First-principles data

formula; symmetry; case; functional; remark; ⁹¹Zr quadrupole coupling constant C_Q [MHz]; η
monoclinic ZrO₂; P2₁/c, no. 14; C-for-O substitution next to a C-for-O substitution, charge -1, spin 1/2, on the O site with 4 Zr at a mean 2.21 Å and the O site with 3 Zr at a mean 2.09 Å, about C1 symmetry, nucleus: Zr with 5 O at 2.04 to 2.51 Å and 2 C at 2.14 to 2.18 Å, 2.18 Å from the atom with the most spin; hybrid DFT (HSE06); "not checked against measurements; this charge is never the stable one"; -60.8; 0.36